Computed values

At the DFT-r2SCAN level, Al2Ga2InN5 (Cm) (remark: doubtful) shows an orientationally averaged effective hole mass (harmonic average) of 1.059 mₑ.
At the DFT-PBEsol level, PtPd2NiSi4 (Pm) shows an a-axis length of 5.455 Å, a unit-cell edge length b of 3.471 Å, a c of 5.907 Å, a ρ of 8.594 g/cm³, a mean nearest-neighbor separation of 2.373 Å and an interaxial angle β in the conventional cell of 90.25 degrees.
According to SevenNet-l3i5 (machine-learned potential), PdNiIn2Sn4 (P-3m1) has a bulk modulus K of 55 GPa.
According to DFT-PBE, ordered Ge1.5Si1.5N4 (Pm) (+1.5% axial strain in the [100] direction) has an energy relative to the unstrained structure of 1.918 meV/atom and a uniaxial stress σ (positive in tension) of 3.664 GPa.